SrO(100)/CaZnF4(001) by r2SCAN+rVV10 with HSE06 band edges → valence band offset Ev(SrO) − Ev(CaZnF4) 3.00 eV, conduction band offset Ec(SrO) − Ec(CaZnF4) -0.0502 eV
KH(100)/Ba2NF(10-14) by r2SCAN+rVV10 with HSE06 band edges → valence band offset Ev(KH) − Ev(Ba2NF) -1.89 eV, conduction band offset Ec(KH) − Ec(Ba2NF) 0.774 eV
rhombohedral Al2O3(01-12)/ScTaO4(010) by r2SCAN+rVV10 with HSE06 band edges → valence band offset Ev(Al2O3) − Ev(ScTaO4) 0.535 eV, conduction band offset Ec(Al2O3) − Ec(ScTaO4) 2.94 eV
SrTiO3(100)/CaO(100) by r2SCAN+rVV10 with HSE06 band edges → valence band offset Ev(SrTiO3) − Ev(CaO) 0.350 eV, conduction band offset Ec(SrTiO3) − Ec(CaO) -1.63 eV
NaBr(100)/Sm2O2Te(103) by r2SCAN+rVV10 with HSE06 band edges (remark: 4f levels left out) → valence band offset Ev(NaBr) − Ev(Sm2O2Te) -3.05 eV, conduction band offset Ec(NaBr) − Ec(Sm2O2Te) 0.267 eV
Pnma CaSnO3(100) on P21/c SrNb2O6(010) by r2SCAN+rVV10 with HSE06 band edges → valence band offset Ev(CaSnO3) − Ev(SrNb2O6) 0.236 eV, conduction band offset Ec(CaSnO3) − Ec(SrNb2O6) -0.0662 eV
monoclinic HfO2(11-1)/monoclinic ZrO2(11-1) by r2SCAN+rVV10 with HSE06 band edges → valence band offset Ev(HfO2) − Ev(ZrO2) 0.0312 eV, conduction band offset Ec(HfO2) − Ec(ZrO2) 0.495 eV
NaBr(110)/Na2HgO2(110), lattice match 2 by r2SCAN+rVV10 with HSE06 band edges → valence band offset Ev(NaBr) − Ev(Na2HgO2) -0.770 eV, conduction band offset Ec(NaBr) − Ec(Na2HgO2) 1.78 eV
NaCl(110)/cubic GaN(110) by r2SCAN+rVV10 with HSE06 band edges → valence band offset Ev(NaCl) − Ev(GaN) -2.63 eV, conduction band offset Ec(NaCl) − Ec(GaN) 1.05 eV
MgO(100)/AgGaTe2(101) by r2SCAN+rVV10 with HSE06 band edges → valence band offset Ev(MgO) − Ev(AgGaTe2) -1.64 eV, conduction band offset Ec(MgO) − Ec(AgGaTe2) 3.99 eV
Sc2Te3(001)/MgSiAs2(101) by r2SCAN+rVV10 with HSE06 band edges → valence band offset Ev(Sc2Te3) − Ev(MgSiAs2) 0.726 eV, conduction band offset Ec(Sc2Te3) − Ec(MgSiAs2) -0.702 eV
P-3m1 MgBr2(0001) on P-3m1 Pd3P2S8(0001) by r2SCAN+rVV10 with HSE06 band edges → valence band offset Ev(MgBr2) − Ev(Pd3P2S8) -0.880 eV, conduction band offset Ec(MgBr2) − Ec(Pd3P2S8) 2.06 eV